crystal	case	functional	remark	result
SiH3(NiPr2) adsorbed on TiN(111), with a full layer of O in the places of the next N	coverage 1.08 per nm², intact	rev-vdW-DF2	an idealized termination; at best metastable, as a reacted form is lower in r2SCAN+rVV10; a bond of the surface opens	shortest N(adsorbate)-Ti(surface) bond length 2.17 angstrom
SiMe3(NHSiMe3) adsorbed on bare anatase TiO2(101)	coverage 0.52 per nm², intact	r2SCAN+rVV10	-	shortest N(adsorbate)-Ti(surface) bond length 2.44 angstrom; largest Si-N bond length change, adsorbed minus free molecule 0.090 angstrom; largest N-H bond length change, adsorbed minus free molecule 0.017 angstrom; largest Si-C bond length change, adsorbed minus free molecule 0.014 angstrom